formula; space group; system; functional; result
YPd4CuGa2; P4/mmm, no. 123; -; PBEsol; formation energy -0.60 eV per atom
ZnPbPAs; R3m, no. 160; -; PET-OMAD-S (machine-learned potential); "shear modulus (Hill average) 25.42 GPa; Young's modulus (Hill average) 65.81 GPa; elastic constant C11 101.2 GPa; elastic constant C12 41.10 GPa; elastic constant C13 22.85 GPa; elastic constant C33 104.5 GPa"
GeC; R-3m, no. 166; (10-10) plane strained biaxially by -1.5%; PET-OMat-S (machine-learned potential); volume 12.2 Å³ per atom
LaYCu2; Amm2, no. 38; -; PBEsol; formation energy -0.16 eV per atom